Calculated properties

FeGe2 (space group I4/mcm) by r²SCAN -> mass per unit volume 7.77 g/cm^3, formation energy ΔE$_{cp}$ relative to the most competing phases 130 meV atom⁻¹, E$_{coh}$ 4.05 eV/atom, total DOS at the Fermi energy 0.15 per eV per atom [measured: density = 7.7 g/cm³ (tetragonal)]
YAl$_{3}$N$_{4}$ (space group Cmc2$_{1}$, #36) by r²SCAN -> calculated band gap 0.59 eV
NiFe$_{5}$In$_{6}$O$_{18}$ (space group P-62m, #189) by r2SCAN+U+rVV10 -> bulk modulus K 189 GPa
LiBiPo2 (space group R-3m) by r2SCAN+rVV10 (remark: without spin-orbit coupling) -> calculated band gap 0.59 eV